Computed values

Within r2SCAN+U, scaled to measurement, MgInAlO4 (space group C2/m) is found to have an E(²E) of Mn⁴⁺ from r2SCAN+U of 1.93 eV.